Simulation summary

ZrPt6Zn5 (0 1 0) surface [Cmmm], 6.0 Å film; r2SCAN; work function: 4.72 eV
Cr2Co (1 0 1) surface [I4/mmm], 9.4 Å film; HSE12; calculated band gap: 0.00 eV